formula, case, method, result
[Si(C2O4)2(OH)2]²⁻ in aqueous solution, "octahedral, singlet, ligand bound by 4 carboxyl O; ligand, in any protonation state: oxalate", ωB97M-V/SMD//B3LYP-D4 with no outer waters, Si charge in Knizia's intrinsic atomic orbital scheme 1.84 e; mean intrinsic atomic orbital charge per oxalate ligand -1.37 e; mean partial charge per coordinated hydroxide in the intrinsic atomic orbital basis -0.55 e; net atomic charge of the most positive H from IAO population analysis 0.396 e
[Si(H2SiO4)(H3SiO4)(OH)2]- in aqueous media, "tetrahedral, singlet, ligand bound by 2 O, protonated at O ×5; ligand, in any protonation state: silicate", ωB97M-V/SMD//B3LYP-D4 with no outer waters, Si charge in Knizia's intrinsic atomic orbital scheme 1.97 e; H3SiO4 ligand group charge from intrinsic atomic orbital analysis -0.69 e; H2SiO4 ligand group charge from intrinsic atomic orbital analysis -1.30 e; mean partial charge per coordinated hydroxide in the intrinsic atomic orbital basis -0.49 e; net atomic charge of the most positive H from IAO population analysis 0.425 e
[Si(C6H4O2)2(OH)2]²⁻ in aqueous solution, "octahedral, singlet, ligand bound by 4 phenolic O; ligand, in any protonation state: catecholate", ωB97M-V/SMD//B3LYP-D4 with no outer waters, Si charge in Knizia's intrinsic atomic orbital scheme 1.80 e; mean intrinsic atomic orbital charge per catecholate ligand -1.31 e; mean partial charge per coordinated hydroxide in the intrinsic atomic orbital basis -0.59 e; net atomic charge of the most positive H from IAO population analysis 0.379 e
[Si(C9H6NO)(OH)3](aq), "trigonal bipyramidal, singlet, ligand bound by 1 phenolic O and 1 ring N; ligand, in any protonation state: 8-hydroxyquinolinate", ωB97M-V/SMD//B3LYP-D4 with no outer waters, Si charge in Knizia's intrinsic atomic orbital scheme 1.86 e; intrinsic atomic orbital charge on the 8-hydroxyquinolinate ligand -0.29 e; mean partial charge per coordinated hydroxide in the intrinsic atomic orbital basis -0.52 e; net atomic charge of the most positive H from IAO population analysis 0.411 e
[SiF4(H2O)2](aq), "octahedral, S = 0", ωB97M-V/SMD//B3LYP-D4 with no outer waters, Si charge in Knizia's intrinsic atomic orbital scheme 2.03 e; mean IAO ligand charge ⟨q(F)⟩ -0.63 e; average IAO charge per water ligand 0.24 e; net atomic charge of the most positive H from IAO population analysis 0.455 e